First-principles data

crystal & symmetry & system & method & remark & E$_f$ [eV] \\
\hline
Ga2AlN3 & C2221 & neutral Ga vacancy (site 1 of 2), 48-atom cell, from the pure elements & HSE06 & doubtful: it includes the strain energy of another functional's geometry & 7.8 \\
Mg$_4$Pt$_5$Al & P4/mmm & neutral magnesium-on-platinum antisite (site 1 of 3), 40-atom cell, chemical potentials of the pure elements & LDA & doubtful: it includes the strain energy of another functional's geometry & 1.4 \\
CaIn2TiO6 & R3 & neutral O vacancy (3-fold site), 40-atom cell, from the pure elements & HSE06 & doubtful: it includes the strain energy of another functional's geometry & 4.5 \\
MgTi$_2$C & P6$_3$/mmc & neutral vacant titanium site, 32-atom cell, chemical potentials of the pure elements & HSE06 & doubtful: it includes the strain energy of another functional's geometry & 4.5 \\
Pd₂AuTe₆ & P3̄1m & neutral vacancy on the tellurium sublattice, 27-atom cell, chemical potentials of the pure elements & LDA & doubtful: it includes the strain energy of another functional's geometry & 2.1 \\
NbRh$_5$Si & P4/mmm & neutral vacant silicon site, 28-atom cell, chemical potentials of the pure elements & r2SCAN+D3(BJ)+SOC & - & 4.9 \\
In6P4AsSb & P3m1 & neutral In vacancy (site 1 of 6), 36-atom cell, from the pure elements & LDA & doubtful: it includes the strain energy of another functional's geometry & 4.2 \\
In2Ga5As2Sb5 & Imm2 & neutral As-on-Sb antisite (next to 4 Ga), 28-atom cell, from the pure elements & SG4 & doubtful: it includes the strain energy of another functional's geometry & -0.1 \\
BeAs$_2$ & P2$_1$/c & neutral vacant arsenic site (site 3 of 4), 48-atom host supercell, As-rich regime & r2SCAN & - & 2.8 \\
Zr$_4$AuGa & P4/mcc & neutral interstitial gallium, 24-atom cell, chemical potentials of the pure elements & r2SCAN+SOC & - & 1.4 \\
Ba$_5$Sn$_2$Bi & I4/mcm & neutral vacant bismuth site, 32-atom cell, chemical potentials of the pure elements & LDA & doubtful: it includes the strain energy of another functional's geometry & 4.1 \\
CoPd5As & P4/mmm & neutral Pd vacancy (11-fold site), 28-atom cell, from the pure elements & r2SCAN & - & 1.2 \\
TiIr$_2$Co$_3$Al$_2$ & P$\bar{4}$m2 & neutral vacant cobalt site (8-fold site), 32-atom cell, chemical potentials of the pure elements & r2SCAN & - & 1.7 \\
KPbP & P63mc & neutral K-on-Pb antisite, 24-atom cell, from the pure elements & r2SCAN+rVV10 & - & 1.4 \\
Hg2SiS4 & I-4 & neutral S-on-Hg antisite (site 2 of 2), 35-atom cell, from the pure elements & PBEsol & - & 1.8 \\
Ga$_3$Al$_3$P$_4$As$_2$ & P$\bar{4}$m2 & neutral interstitial copper, 24-atom cell, chemical potentials of the pure elements & PET-OMat-S+D3(BJ) (machine-learned potential) & - & 1.6 \\